DFT results

Q: What does DFT-PBE give for CdTl2In2As4Se [R3m]?
A: The excess enthalpy over a mechanical mixture of R3m CdIn4As4Se and R3m CdTl4As4Se is 6.426 meV/atom.